* diamond cubic Si [Fd-3m], Al migration by the vacancy mechanism, path: the lowest for long-range travel, on Si's site, paired with a vacancy of Si, charge 0: DD-r²SCAN (remark: the same calculation in r2SCAN missed its lab check) ΔP$_{min}$, lowest principal value of the transition-state elastic dipole tensor less the orientational average of the ground-state one (P > 0 for expansion) -7.8 eV, intermediate principal component of the activation elastic dipole, saddle point minus orientation-averaged ground state (positive if it expands the crystal) 0.5 eV, largest principal value of the saddle-point elastic dipole tensor relative to the orientationally averaged ground-state dipole tensor (positive for lattice expansion) 12.8 eV
* gaseous TiI2, name: titanium diiodide: B2GP-PLYP-D3(BJ)//ωB97X-D3(BJ) (remark: not checked against measurements; a ground state's spin is unsure) electron affinity E(optimized neutral) − E(optimized anion) 1.57 eV
* baddeleyite-type hafnium oxide, Br-for-O substitution, 3-coordinate O site, mean O–Hf bond length 2.08 Å, spin-only moments 1 μB (charge +2) and 0 μB (charge +1): DD-r²SCAN (remark: it has rearranged away from the named sites; one charge is never the lowest (negative U); such values missed their lab check) relaxation energy in charge state +2, from the equilibrium geometry of charge state +1 1.19 eV, Huang–Rhys factor for lattice relaxation after the charge-state change +1 → +2, evaluated in charge state +2 44, effective vibrational quantum ħΩ at charge +2 along the generalized coordinate Q between charge states +2 and +1 22 meV, relaxation energy in charge state +1, from the equilibrium geometry of charge state +2 1.47 eV, Huang–Rhys factor for lattice relaxation after the charge-state change +2 → +1, evaluated in charge state +1 54, effective vibrational quantum ħΩ at charge +1 along the generalized coordinate Q between charge states +2 and +1 23 meV
* GaN(0001), with NH2 on three in four of the top Ga atoms and NH3 on the rest, band of the torsion of NH2 bonded to Ga (the 4th highest in wavenumber of 4 such; 2 modes per cell), 1.0 nm² cell: rev-vdW-DF2 (remark: the slab has an unscreened polarization field; less sure, as it couples to atoms that were held) intensity-weighted mean harmonic frequency 360 1/cm
* fluorinated rutile SnO2(110), with 9.3 F per nm², reaction Sn* + 4 F* + HCl(g) → Sn vacancy + SnF3Cl(g) + HF(g) at a top Sn atom (originally bonded to 5 O and 1 F), 1.29 nm² cell: HSE06-D3(BJ)//r²SCAN+rVV10 (remark: r2SCAN+rVV10 missed its lab check on which materials etch; sensitive to the slab's thickness) overall reaction energy, normalized per atom removed 5.24 eV
* Hf$_{0.5}$Zr$_{0.5}$O$_{2}$:(Sc,Ta) in the polar Pca2₁ phase, on 3.12% and 3.12% of cation sites respectively, zero external stress, single Hf$_{15}$Zr$_{15}$ScTaO$_{64}$ SQS cell, concerted ferroelectric switching by O migration across the cation layers via Pbcm: r2SCAN (remark: not checked against measurements) energy barrier to polarisation reversal, ΔE$_{b}$ 161.7 meV per formula unit, relative energy of the reversed state (initial state = 0, dopants not redistributed) 0.3 meV per formula unit, spontaneous polarization P$_{s}$ (half the switched charge along c) 68.9 μC/cm²
* low-density a-InGaZnO$_{4}$ (ρ = 5.24 g/cm³), Zn atom (bonded to 4 O; 3.25 Å from the defect) at interstitial H (charge -1; as a hydroxyl; nearest metals Zn at 2.7 Å, In at 2.8 Å, Ga at 2.8 Å, In at 3.0 Å and Zn at 3.1 Å): r2SCAN (remark: such values missed their lab check; a learned potential made the glass; metals trap two of the electrons, and in HSE06 such forms are almost never as stable as charge +1; includes a lasting rearrangement of the glass; the sign means little, as η is near 1) QCC C_Q for Zn-67 -11.2 MHz, asymmetry parameter of the nuclear quadrupole interaction 0.96
* a-Hf$_{2}$Si$_{2}$O$_{5}$N$_{2}$, reaction Si-O + HF → Si-F + H-O of one molecule with one Si-O bond, at one 1.59 Å bond picked as typical, with the attacked Si bonded to 2 O and 2 N, and the leaving O to 1 Si and 1 Hf at an angle of 171° to the bond: PBE0-D3(BJ) on r²SCAN+rVV10 geometries (remark: not checked against measurements; a learned potential made the glass; other bonds change too; the search is unsure in glasses with a metal) pre-reaction complex (PRC) formation energy from the free gas molecule and the empty glass host -0.75 eV
* the reaction cyclo[C(CH2CH3)CH2CH2CH2CH]* → cyclo[C(CH2CH3)CH2CH2CHCH]* + H* on Rh(111): RPBE//rev-vdW-DF2 (remark: not checked against measurements) ΔE of reaction with adsorbates at infinite separation -0.21 eV
* tetragonal (P42/nmc) ZrO2 with In on 6.25% of the cation sites and compensating vacancies on 1.56% of the O sites, stress-free, one quasi-random Zr30In2O63 cell: HSE06 (remark: not checked against measurements) direction-averaged optical permittivity 4.69
* gas-phase dissociative electron attachment e⁻ + SnEtCl3 → SnCl3 + C2H5⁻: ωB97M-V//ωB97X-D3(BJ) (remark: not checked against measurements) minimum energy thermochemically required for the reaction at 0 K 3.02 eV
* WO$_{2}$Cl$_{2}$···NH$_{3}$ reactant complex on the gas-phase addition pathway to WO(NH$_{2}$)(OH)Cl$_{2}$, S = 0: PW6B95-D3(BJ)//ωB97X-D3(BJ) (remark: not checked against measurements) ΔH_298 with respect to the isolated reactants -77.0 kJ mol⁻¹
* Cu(111) (clean surface), reaction [C2H5S]* + Ru(tmm)(CO)3 → [C2H5S]Ru(tmm)(CO)2* + CO (Ru(tmm)(CO)3 = tricarbonyl(trimethylenemethane)ruthenium) at a full inhibitor layer of ethanethiol (bound by EtSH → C2H5S* + ½ H2; 6.1 per nm²), in-plane cell area 1.48 nm²: optB88-vdW//r²SCAN+rVV10 (remark: not checked against measurements; from a constrained structure, not a true saddle; other bonds change too; the true top may be higher) TS energy relative to separated reactants 1.94 eV, activation barrier from the adsorbed state 2.35 eV
* isolated system of one neutral argon atom and one neutral xenon atom, b = 0 trajectory on the lowest electronic state found, as a function of relative translational energy: scalar-relativistic MP2 (remark: the same calculation in r2SCAN missed its lab check on noble gases' repulsion below 80 eV) internuclear separation at closest approach for E = 1000 eV 0.603 angstrom, internuclear separation at closest approach for E = 3000 eV 0.4069 angstrom
* (11-22) twin boundary in WC-type WC: PBEsol + Landauer transport (remark: the same calculation in r2SCAN missed its lab check on pure metals' clean boundaries) area-specific resistance 4.70 fΩ m², mean electron reflectance 58.7 %, Landauer G/A 0.1248 ×10¹⁵ S/m²
* an extra Al atom in silicon-rich hydrogenated amorphous silicon nitride (SiN:H) with 13% H, charge +3, Fermi level at mid-gap, mean over cells' lowest sites: PBEsol on r²SCAN geometries (remark: not checked against measurements; the glass is a bond-switching model) solution energy referenced to bulk Al 3.28 eV, insertion energy relative to an isolated Al atom -0.53 eV